Simulation summary

## YPt2 (Fd-3m)
PBEsol results
bulk modulus: 185 GPa

## SnZn3S2Se2, freestanding sheet
HSE06 results
remark: doubtful
ionization energy: 5.29 eV

## Ag4CrFe3O8 (C2/m)
r2SCAN results
largest spin moment on one atom: 4.080 μB

## ordered Sn1.5Ge0.5C (I-4m2), uniaxially strained by +0.75% along [110]
RPBE results
remark: doubtful
density of states within about 0.2 eV of the Fermi level: 0.120 states/eV per atom